[r2SCAN+rVV10] bare Cu(111) surface, reaction Ta(NtBu)(NMe2)3 → Ta(NtBu)(NMe2)2* + NMe2* (Ta(NtBu)(NMe2)3 = (tert-butylimido)tris(dimethylamido)tantalum) at a full inhibitor layer of butanethiol (bound by BuSH → C4H9S* + ½ H2; 6.1 per nm²), less one molecule per cell,, 1.48 nm² of surface per supercell (remark: not checked against measurements; a surface atom is drawn up, over an unknown barrier; an inhibitor lifts off the surface, over an unknown barrier; an unconfirmed saddle; includes a rearrangement of the surface; the inhibitors move aside, over an unknown barrier): transition-state energy relative to the separated reactants = 2.12 eV, Ea from the adsorbed state = 2.78 eV, transition-state destabilization by the inhibitor (positive if raised), inhibited minus uninhibited surface at their respective best sites = 3.51 eV
[rev-vdW-DF2//r2SCAN+rVV10] bare Ru(0001), reaction [C6H5O3P]H* + Ru(EtCp)2 → [C6H5O3P]Ru(EtCp)* + EtCpH (Ru(EtCp)2 = bis(ethylcyclopentadienyl)ruthenium) at a full inhibitor layer of phenylphosphonic acid (bound by PhPO3H2 → PC6H6O3* + ½ H2; 1.9 per nm²), 1.57 nm² cell (remark: not checked against measurements; from a constrained structure, not a true saddle): transition-state energy relative to the separated reactants = 0.13 eV, Ea from the adsorbed state = 1.17 eV